First-principles data

Q: What does GGA-PBE give for tetragonal Co3 Fe2 Mn2 Ni1 (P4/mmm) (species: F2, start: crystal)?
A: The gravimetric F2 uptake in the first step is 8.3 %.